- K2SnCl4·H2O (Pnma): r2SCAN+rVV10 magnetic moment per atom 0.00 μ_B/atom
- BeCo23O24 (Cm): r2SCAN+U magnetic moment per atom 0.06 μ_B/atom
- hexagonal WZn₃N₄ (P6₃mc): HSE magnetic moment per atom 0.00 μ_B/atom
- orthorhombic Zr₂B₃ (Cmcm): r²SCAN magnetic moment per atom 0.00 μ_B/atom
- hexagonal InIrNd (P-62m): r²SCAN (remark: 4f moments left out) magnetic moment per atom 0.00 μ_B/atom
- monoclinic Nb₄Tl₂O₁₁ (C2/m): r2SCAN+rVV10 magnetic moment per atom 0.00 μ_B/atom
- orthorhombic Nd₈SiO₃₂As₇ (I222): r²SCAN (remark: 4f moments left out; the magnetic order is undecided) magnetic moment per atom 0.02 μ_B/atom
- Sn2OI2 (C2/m): HSE06+D3 magnetic moment per atom 0.00 μ_B/atom